DFT results

Crystal	Space group	Functional	Remark	Mixing enthalpy with respect to P21 SnGeF<sub>4</sub> and P21 PbGeF<sub>4</sub> [meV/atom]
SnPbGe<sub>2</sub>F<sub>8</sub>	#1	DFT (LDA)	doubtful: it relaxed to a cell whose proportions differ from the given one's by over 8%	0.909